Simulation summary

Q: What does PBEsol ΔSCF on r²SCAN+rVV10 geometries give for an O atom (in C3H5O2; bonded to C, and to Zr of the surface; one of 2 alike) of reacted EtCOOH (split into C3H5O2 (on Zr) and H (on O)) on clean m-ZrO2(-111) (coverage = 0.75/nm2) (remark: its lab check passed, but had no case like this; other products may be lower)?
A: The BE(O 1s) relative to E_vac of the surface prior to adsorption (single-line experimental calibration) is 536.98 eV and the O 1s binding energy shift relative to the substrate peak is 1.64 eV.

Task: estimate the ωB97M-V//ωB97X-D3(BJ) result for gaseous MoCl5(thf) (name: pentachloro(tetrahydrofuran)molybdenum) (remark: not checked against measurements; far from the other functionals).
Answer: vertical ionisation energy (VIE) 8.94 eV, adiabatic ionisation potential (AIP) 8.79 eV, vertical electron affinity 3.73 eV, adiabatic EA 4.07 eV and VDE of the anion 4.24 eV